Computed values

We ran PBEsol ΔSCF on r2SCAN+rVV10 geometries on a C atom (bonded to 3 H and C; C-C 1.53 Å) of intact adsorbed tBuNH2 on Ir(111), with a quarter layer of O in fcc hollows (2×2) (coverage 0.98 per nm²) (remark: its lab check passed, but had no case like this; the hole is probably overscreened in this small cell) and found that its C 1s binding energy (referenced to the Fermi level, calibrated to one measured line) is 285.03 eV.

We ran r2SCAN with half a core hole on an O atom (of a hydroxyl; neighbours Ga at 1.94 Å (which has 5 O), In at 2.09 Å (5 O); H at 0.987 Å; 0.99 Å from the defect) at interstitial H (charge +1; as a hydroxyl; nearest metals Ga at 2.4 Å, Ga at 2.6 Å, In at 2.6 Å, Ga at 2.8 Å and Ga at 2.9 Å) in amorphous In-Ga-Zn oxide (In:Ga:Zn = 1:4:1) (1 eV broadening, energy scale calibrated to ZnO's measured peak) (remark: such values missed their lab check; a learned potential made the glass; includes a lasting rearrangement of the glass) and found that its O K-edge absorption threshold (taken at a cross-section of 0.25 Mb) is 533.05 eV, its E_centroid (O K-edge XAS, 528–548 eV) is 540.59 eV, its E_peak (O K-edge XAS, peak 1 of 3) is 534.2 eV, its energy of the 2nd of 3 maxima in the oxygen K-edge X-ray absorption spectrum is 539.6 eV and its O K-edge absorption peak energy (3rd of 3 peaks) is 542.6 eV.

We ran TASK on r2SCAN geometries on anatase TiO2 (I41/amd) with H on 0.781% of the O sites (4.6×10²⁰ cm⁻³) (periodic array of neutral dopants, at the undoped r2SCAN lattice, no spin-orbit coupling) (remark: not checked against measurements) and found that its dopant scattering strength for electrons 0.12 eV from the band edge at scattering vector 0.66 Å⁻¹, as rms matrix element times cell volume is 9 eV Å³.

We ran HSE06-D3(BJ)//r2SCAN+rVV10 on the reaction Sn-O-H* + LaCp3 → Sn-O-La(C5H5)2* + CpH (next cycle's ligand exchange; following O-H* + SnCl4 → O-SnCl3* + HCl and then O-SnCl3* + H2O → O-SnCl2(OH)* + HCl and then O-SnCl2(OH)* + H2O → O-SnCl(OH)2* + HCl and then O-SnCl(OH)2* + H2O → O-Sn(OH)3* + HCl; the grafted Sn is bonded to one O and one OH of the surface) on α-cristobalite SiO2(101) with 4.9 single silanols per nm² (1.63 nm² cell) (remark: the starting surface has a lower form) and found that its calculated band gap of the thin slab before the reaction step (surface states included) is 6.18 eV, its energy of the slab's highest occupied state with respect to vacuum prior to reaction is -8.82 eV, its E_LUMO − E_vac of the slab before reaction is -2.64 eV, its calculated electronic gap of the thin slab model with its surface states in the TS structure is 3.24 eV, its calculated post-reaction bandgap of the thin slab with surface states included and any volatile product desorbed is 3.83 eV and its position of the slab's highest filled level on the vacuum scale following the reaction and release of any volatile product is -6.22 eV.

When the reaction Al(EtCp)(CH3)* → Al(CH3)* + (EtCp)* on Al-terminated Ni2Al3(10-11) is calculated with harmonic transition-state theory on optB88-vdW//rev-vdW-DF2 (remark: the same calculation in rev-vdW-DF2 missed its lab check on barriers; an adsorbate's ring lies on the surface, and has nearly left its metal), the log10 of the rate constant of the forward reaction in s⁻¹ at 200 °C is 11.7, the log10 of the rate constant of the forward reaction in s⁻¹ at 300 °C is 11.9 and the log10 of the rate constant of the forward reaction in s⁻¹ at 400 °C is 12.0.

We ran r2SCAN+rVV10 on the band of the skeletal bend at C bonded to two C, N and two W (mixed with the skeletal bend at CH bonded to two C and two W; skeletal bend at CH bonded to two C and W; the highest in wavenumber of 3 such; one mode per cell) at the reacting site after the step aniline → NHPh* + H* (aniline dissociates at a bond to H) on bare W(110) (1.1 nm² cell) (remark: not checked against measurements; the product may have lower forms) and found that its absolute IR intensity A per cell (E-field perpendicular to the surface) is 0.2 km/mol.

When a Ga atom (neighbours O at 1.87, 1.88, 1.90, 1.95 and 2.25 Å; nearest metal Ga at 2.89 Å; 2.99 Å from the defect) at an O vacancy with one H 2.9 Å away (charge 0; as H on metal; the missing O was bonded to 3 Ga; the metals nearest to the vacant site are Ga at 1.7 Å, Ga at 1.8 Å, Ga at 2.2 Å, Ga at 3.4 Å and Ga at 3.4 Å) in amorphous oxide of Ga and Zn in the atomic ratio 5:1 is calculated with LAK on r2SCAN geometries (remark: a learned potential made the glass; this form is never the stable one in HSE06), the l = 0 component of the spin population in the atom's PAW augmentation sphere is 0.005 electrons, the p component of the local spin magnetization in the PAW sphere is 0.005 electrons and the local d spin magnetization in the PAW sphere is 0.001 electrons.

We ran detailed balance with unit sticking on r2SCAN+rVV10//rev-vdW-DF2 on HCN on the Al-terminated (110) surface of D0₂₃ ZrAl3 (remark: the same calculation in rev-vdW-DF2 missed its lab check on binding energies) and found that its log10 of the desorption rate constant in s⁻¹ at 200 °C is -2.8, its log10 of the desorption rate constant in s⁻¹ at 300 °C is 0.7 and its log10 of the desorption rate constant in s⁻¹ at 400 °C is 3.1.

When the dissociation of adsorbed CH3CH(CH3)OH into adsorbed CH3CH(CH3)O and H on CO-precovered Ru(0001) (9.8 CO per nm²) (slab area 1.02 × 10⁻¹⁴ cm² per cell) is calculated with rev-vdW-DF2 (remark: this method missed its lab check on clean surfaces' barriers; the barrier may be too high, as the path starts above the reactants' lowest state), the E_a from the adsorbed reactant is 1.01 eV and the transition-state destabilisation relative to the clean surface, both energies referenced to the gas (positive = less stable) is 0.18 eV.

We ran HSE06 on the V(Si)–H(i) pair in 4H-SiC (P63mc) (h configuration on the Si sublattice, M(q = -1) = 2 μ_B, M(q = -2) = 1 μ_B, with the q = -2 state metastable) (remark: the spin is unsure; such energies were too low in their lab check) and found that its vertical emission energy for radiative electron capture at charge state -1 is 0.46 eV, its E_opt (vertical), electron photoionization to the conduction band from charge -2 is 1.19 eV, its vertical photoluminescence energy for hole capture at charge -2 is 1.95 eV and its vertical valence-band-to-defect transition energy, initial charge -1 is 2.68 eV.

We ran rev-vdW-DF2 on the band of the C-C stretch of CH3 bonded to C (mixed with the skeletal bend at SiH2 bonded to N and O; bend of OH bonded to Ga and In; the 4th highest in wavenumber of 4 such; one mode per cell) at the reacting site before the step O-SiH2(NHtBu)* + H2O → O-SiH2(OH)* + tBuNH2 (earlier: SiH2(NHtBu)2 binds at O-H and loses NHtBu as tBuNH2) on OH-terminated amorphous InGaZnO4 (6.9 OH nm⁻²) (computational cell 1.2 nm² in area) (remark: such values missed their lab check in r2SCAN+rVV10; one small patch, and a learned potential made the glass) and found that its wave number (harmonic) is 724 cm⁻¹.

We ran LC-ωPBE on a Ge dangling bond back-bonded to three Ge atoms near the SiO2/Ge(001) interface (0.7 Å into the Ge from interface 1, total charge 0, reaction: Ge• + HCl → Ge-Cl + H) (remark: one path at one site in one model; the released atom ends up bonded, not free; an end point may not be fully relaxed; the reactants have a lower arrangement; not checked against measurements) and found that its relative energy of the initial state (zero: separated neutral dangling bond and HCl gas molecule) is 0.84 eV.